DFT results

Q: What does ωB97X-D3(BJ) give for the transition state for gas-phase ligand exchange between PtH(CH3)(CO)2 and BH3 to give PtH2(CO)2 and BH2CH3 (singlet path)?
A: The bond-breaking Pt···C distance is 2.17 angstrom, the MBO of the breaking Pt–C bond is 0.69, the bond-breaking B···H distance is 1.24 angstrom, the MBO of the breaking B–H bond is 0.88, the length of the forming Pt–H bond is 2.14 angstrom and the Pt–H Mayer bond order (forming bond) is 0.06.

Q: What does rev-vdW-DF2 on r2SCAN+rVV10 geometries give for one H2 molecule in Y2Si2O7 (amorphous) (at one cell's lowest site, centred 2.5 Å from the nearest atom of the undisturbed glass, closest contact H to O 2.17 Å) (remark: not checked against measurements; a learned potential made the glass)?
A: The incorporation energy relative to the isolated gas species (negative if bound) is -0.15 eV.

Q: What does r2SCAN+rVV10//rev-vdW-DF2 give for SiH3CH3* → CH3* + SiH3* on Si-terminated NiSi2(111) with 5.2 CH2CHCH2 nm⁻² preadsorbed (1.15 nm² cell) (remark: the same calculation in rev-vdW-DF2 missed its lab check on clean surfaces' barriers; the surface itself rearranges; the layer has a lower arrangement that the search missed; the barrier may be too high, as the path starts above the reactants' lowest state; the layer rearranges into a higher form than its reference, and a lower one may exist; the search may have missed a lower arrangement of the layer)?
A: The reaction barrier measured from the adsorbed reactant is 3.23 eV and the reverse reaction barrier with respect to separately adsorbed products is 3.35 eV.

Q: What does HSE06 on r2SCAN geometries give for a Ga atom (bonded to 4 O; 3.45 Å from the defect) at interstitial H (charge -1; as a hydroxyl; nearest metals Zn at 2.3 Å, Zn at 2.4 Å, In at 2.4 Å, Zn at 2.5 Å and Ga at 3.3 Å) in amorphous In-Ga-Zn oxide (In:Ga:Zn = 2:1:2) (remark: such values missed their lab check; a learned potential made the glass; it may ionize in a larger cell; metals trap two of the electrons, and in HSE06 such forms are almost never as stable as charge +1)?
A: The C_Q(⁷¹Ga) is 7.9 MHz.

Task: estimate the HISS result for interstitial H in a-InGaZnO4 cooled at a rate of 270 K ps⁻¹ (mean over samples, Fermi level at the conduction band minimum, against ½H2) (remark: a learned potential made the glass; the activation energy is too high, to judge by measurements).
Answer: combined formation (lowest) and long-range migration energy, E_f + E_b, in the +1 charge state 0.55 eV

Task: estimate the HISS result for a V_O–F complex near the Al2O3/GaN(0001) interface (1.1 Å into the amorphous Al2O3 from interface 1, the Ga face, (0001), of GaN against Al2O3) (remark: one site in one model; includes a wider rearrangement of the stack; a lower structure may be missing; not checked against measurements).
Answer: passivation reaction energy E_r (products minus reactants) using F2 molecules as the reference, with the Fermi level halfway between the GaN band edges -4.99 eV and passivation energy ΔE_pass with HF as precursor and 1/2 H2 as by-product (negative = exothermic), E_F at midgap of GaN -1.95 eV

Q: What does PBEsol ΔSCF on r2SCAN+rVV10 geometries give for a C atom (in C5H5Ru; bonded to H, 2 C and Ru; one of 5 alike) of the adsorbed product of the step RuCp2 → Ru(C5H5)* + C5H5* on bare Al(111) (coverage 0.91 per nm²) (remark: not checked against measurements; the product may have lower forms)?
A: The C 1s CLS (reference: C bonded to H, 2 C and Ru in RuCp2 gas, adsorbate-free surface WF added) is -1.36 eV.

Task: estimate the RPBE//rev-vdW-DF2 result for MoOCl4* on N(CH3)2-precovered Si-terminated t-MoSi2(112) (3.2 N(CH3)2 per nm²) (1.24 nm² cell) (remark: the same calculation in rev-vdW-DF2 missed its lab check on clean surfaces; the surface itself rearranges; it may split as it lands).
Answer: weakening of adsorption relative to the clean surface (positive if weaker) 1.27 eV

Task: estimate the rev-vdW-DF2//r2SCAN+rVV10 result for the etch step (*O)3Si(NH2) + HF(g) + HF(g) → (*O)2SiF(NH2) + *OH + HF(g) (HF breaking the Si-O back bond, with a second HF as the proton's relay) on α-cristobalite SiO2(101) with 4.9 NH2 per nm² (1.63 nm² cell) (remark: r2SCAN+rVV10 missed its lab check on barriers; a better way to the gas may need less; a higher saddle may lie on the way; the surface is metastable, as it has a lower form).
Answer: maximum energy increase from any state to any later state along the reaction path, counting desorption 1.89 eV

Task: estimate the DFT (r2SCAN) result for an In atom (bonded to 5 O; 3.18 Å from the defect) at an O vacancy holding one H (charge -1; as H on metal; the missing O was bonded to 3 In and 1 Zn; nearest metals Zn at 1.7 Å, In at 1.9 Å, In at 2.7 Å, Zn at 3.1 Å and In at 3.2 Å) in amorphous In-Ga-Zn-O (In:Ga:Zn = 5:1:6) (remark: not checked against measurements; a learned potential made the glass; metals trap two of the electrons, and in HSE06 such forms are almost never as stable as charge +1; without the cell's charged background, about 0.2 eV higher per unit of positive charge; with the core hole its sign may differ).
Answer: In 1s binding energy shift without final-state effects, relative to the In average in the defect-free film -0.18 eV and In 1s binding energy shift in the initial-state approximation, relative to the same atom without the defect -0.24 eV

Q: What does r2SCAN on r2SCAN+rVV10 geometries give for the reaction Si-CH3 + H2S → Si-SH + CH4 of one molecule with one Si-CH3 bond in organosilicate glass (SiCOH) with one methyl group to three Si (modelled as Si30C10O55H30) (at one 1.84 Å bond picked as typical, with the attacked Si bonded to 3 O and 1 C, and the leaving C to 3 H and 1 Si at angles of 107°, 113° and 114° to the bond) (remark: the same calculation in r2SCAN+rVV10 missed its lab check on reaction energies; the glass is a bond-switching model)?
A: The ΔE_rxn (vs. free molecule + empty glass, by-product removed to the gas phase, negative = favourable) is -0.57 eV.

Task: estimate the PBEsol ΔSCF on r2SCAN+rVV10 geometries result for an O atom (bonded to S, and to 2 Mo of the surface; one of 2 alike) of intact adsorbed SO2 on Mo(110) (clean surface) (coverage 0.89 per nm²) (remark: at best metastable, as a reacted form is lower).
Answer: binding energy of the O 1s photoemission line (zero at the Fermi level, calibrated using one measured line) 531.18 eV

Task: estimate the HISS result for interstitial-type O defect near the boundary of non-crystalline Al2O3 on non-crystalline InGaZnO4 (6.0 Å into the amorphous InGaZnO4 from interface 2, bonded to 2 O at charge +2, bonded to 1 Ga + 3 In + 1 Zn at charge -2, Fermi level at the VBM of amorphous InGaZnO4, against O2 molecules) (remark: one site in one model; not checked against measurements).
Answer: E_form(q = -1) 3.88 eV

Task: estimate the DFT (r2SCAN) result for the (Sc_Al + Be_Al) complex in AlN (charge -1, atom: Be with 4 N at 1.78 to 1.92 Å, part of the defect).
Answer: net Bader charge on Be in the ground state 1.70 e

Task: estimate the DFT-PBEsol result for a single Au adatom on Hf(0001) (remark: the same calculation in r2SCAN+rVV10 missed its lab check on metal adatoms).
Answer: adatom adsorption energy E_ads (gas-phase atom as zero, negative if bound) -4.836 eV

Task: estimate the r2SCAN+rVV10 result for the band of the symmetric N-C stretch of CH3 bonded to N (one mode per cell) at the reacting site after the step SiMe3(NMe2) → SiMe3* + NMe2* on clean (-111) surface of ZrO2 in the monoclinic phase (1.3 nm² cell) (remark: the product may have lower forms).
Answer: average length of the stretching bonds 1.472 angstrom and bond-parallel Cartesian force constant k_∥ between the two bonded atoms 16.8 eV/Å²